Simulation summary

1. amorphous InGaZnO4 of low density (4.75 g/cm³), O atom (bonded to 2 Ga and 1 Zn at 1.86 to 1.91 Å), defect-free, quenched sample 3: r²SCAN with semicore states (remark: such values missed their lab check; a learned potential made the glass) ¹⁷O QCC (C_Q) 4.62 MHz
2. single gas-phase pair of neutral Na and As atoms, putative electronic ground state: scalar-relativistic r²SCAN HOMO energy at 1.8 Å -3.86 eV, HOMO energy at 2 Å -3.60 eV, HOMO energy at 2.2 Å -3.86 eV, HOMO energy at 2.4 Å -3.87 eV
3. H₂ surface species on a Mo₃Si(110) slab with silicon termination: r²SCAN+rVV10//rev-vdW-DF2 (remark: the same calculation in rev-vdW-DF2 missed its lab check) adsorption energy E_ads (negative = bound) -0.45 eV
4. α-Al2O3 in R-3c, C on Al's site, charge +2, spin 1/2, about C1 symmetry, nucleus: C with 3 O at 1.29 to 1.30 Å, part of the defect, 2.85 Å from the atom with the most spin: r²SCAN on HSE06 geometries site spin magnetisation (Voronoi-cell integration) 0.000 electrons
5. the gas-phase reaction SnI → Sn + I: a collision-limit estimate on r²SCAN-D4//PBE0-D3(BJ) (remark: not checked against measurements; spin-orbit coupling is treated only roughly) common logarithm of an upper bound on the high-pressure-limit rate constant in s⁻¹ at 200 °C -14.9, common logarithm of an upper bound on the high-pressure-limit rate constant in s⁻¹ at 300 °C -9.9, common logarithm of an upper bound on the high-pressure-limit rate constant in s⁻¹ at 400 °C -6.4
6. the gas-phase ion-pair formation e⁻ + AsH2(NEtMe) → AsH(NEtMe)⁺ + H⁻ + e⁻: CCSD(T)//ωB97X-D3(BJ) (remark: not checked against measurements) thermochemical threshold at 0 K 8.69 eV
7. gaseous AlMe3(py)⁺, doublet, cation of: trimethyl(pyridine)aluminium: ωB97X-D3(BJ) Hirshfeld charge on Al 0.54 e, least positive Hirshfeld (stockholder) charge on one coordinated methyl group -0.12 e, most positive net charge on a single CH3 ligand from Hirshfeld population analysis 0.23 e, Hirshfeld charge on the pyridine ligand 0.48 e, Hirshfeld ρ_s(Al) 0.12, lowest integrated Hirshfeld spin density on a single CH3 ligand 0.05
8. the reaction CH3N(CH3)CH2CHN(CH3)CH3* → CH3N(CH3)CHCHN(CH3)CH3* + H* on Ni-terminated δ-Ni2Si(100) (axes b < a < c): harmonic transition-state theory on RPBE//rev-vdW-DF2 base-10 logarithm of the forward reaction rate constant in s⁻¹ at 200 °C 5.9, base-10 logarithm of the forward reaction rate constant in s⁻¹ at 300 °C 7.3, base-10 logarithm of the forward reaction rate constant in s⁻¹ at 400 °C 8.3, log10(k_rev/s⁻¹) at 300 °C, per site at unit coverages 6.1
9. gas-phase dissociative electron attachment e⁻ + BMe2(NMe2) → BMe2 + NMe2⁻: r²SCAN-D4//ωB97X-D3(BJ) (remark: not checked against measurements) thermochemical threshold at 0 K 4.47 eV
10. surface reaction Ti(HI)NI₃_ads → TiNI₃_ads + HI_ads at the N/Ti-terminated (100) surface of TiN: harmonic transition-state theory on optB88-vdW//rev-vdW-DF2 (remark: the same calculation in rev-vdW-DF2 missed its lab check on barriers; no saddle was found on the path) base-10 logarithm of the forward reaction rate constant in s⁻¹ at 200 °C 11.7, base-10 logarithm of the forward reaction rate constant in s⁻¹ at 300 °C 12.0, base-10 logarithm of the forward reaction rate constant in s⁻¹ at 400 °C 12.3, log10(k_rev/s⁻¹) at 300 °C, per site at unit coverages 11.1
11. β-Si₃N₄(0001) with 6.0 × 10¹⁴ cm⁻² OH and 6.0 × 10¹⁴ cm⁻² NH, reaction O-H* + Ru(EtCp)(NC4H4) → O-Ru(EtCp)* + pyrrole (Ru(EtCp)(NC4H4) = (ethylcyclopentadienyl)(pyrrolyl)ruthenium), 1.50 nm² surface unit cell: ωB97M-V//r²SCAN+rVV10 (remark: not checked against measurements; the slab has a lower form) ΔE, separated reactants → adsorbed products -0.16 eV, ΔE_r for non-interacting reactants going to non-interacting products 0.99 eV, product desorption energy 1.15 eV
12. hexagonal BN, N-site vacancy complexed with H in an interstitial position, at the measured lattice, charge -1, C1 but nearly Cs symmetry, local vibrational mode: the only one, mainly a stretch of B-H: r2SCAN meta-GGA v = 0 → 1 transition wavenumber in this mode's one-dimensional anharmonic potential 2675 cm⁻¹, anharmonic first-overtone frequency 5259 cm⁻¹, anharmonically corrected fundamental band position after H-to-D exchange 1992 cm⁻¹, ν(H)/ν(D) (anharmonic) 1.343, relative frequency shift due to anharmonicity Δν_anh/ν_harm -3.3 %
13. the reaction CCHC(O)CHC* → CCHCO* + CHC* on Rh(211): rev-vdW-DF2 transition-state C–C bond length for the bond being broken 1.89 angstrom, magnitude of the imaginary vibrational wavenumber at the saddle point, slab kept rigid 454 cm⁻¹, net QTAIM charge on the adsorbate in the transition state -0.92 e, ZPE correction to E_a,fwd -0.08 eV
14. wurtzite ZnO in P6₃mc, #186, Mn in an interstitial position: HSE06 hybrid DFT (remark: a lower state may be missing; this method missed its lab check on levels) zero-phonon line for electron capture in charge state +3 2.17 eV, E_rel (e⁻ capture at q = +3) 1.51 eV, mean phonon energy E_ph for capture of an electron by the +3 charge state 55 meV, lower-bound Huang-Rhys factor for capture of an electron by the defect with charge +3 27.4, classical energy barrier to non-radiative electron capture by the defect in charge state +3 0.07 eV
15. gaseous ethylmethylamine (HNEtMe), N atom (bonded to H and 2 C), gas phase, single molecule: RPBE ΔSCF on r²SCAN+rVV10 geometries nitrogen 1s ionisation energy referred to the vacuum level and calibrated against one measured line 404.61 eV, XPS chemical shift of N 1s vs. N bonded to 3 H in NH₃(g) -0.91 eV
16. baddeleyite (ZrO₂), substitutional C on the O site complexed with substitutional Si on the Zr site, charge +2, at a 3-fold site of O, C1 symmetry, local vibrational mode: the highest of 2: r2SCAN meta-GGA kinetic energy distribution (KED) fraction for the C atom in the defect 0.67, mode kinetic energy fraction on O at 1.42 Å from the defect's C 0.18, kinetic energy distribution (KED) fraction for the Si atom in the defect 0.07, mode kinetic energy fraction on O at 1.46 Å from the defect's C 0.06